Computed values

* ordered Mg₀.₂₅Zn₀.₇₅Se (space group P4̄3m, cubic), Ge_{Mg} defect, alloy with an ordered atomic arrangement: HSE06 shortest Ge–Se separation, defect charge +2 2.39 angstrom, Ge displacement from the ideal lattice site, charge state +2 0.02 angstrom, shortest Ge–Se separation, defect charge +1 2.54 angstrom, Ge displacement from the ideal lattice site, charge state +1 0.00 angstrom, shortest Ge–Se separation, defect charge 0 2.66 angstrom, Ge displacement from the ideal lattice site, charge state 0 0.01 angstrom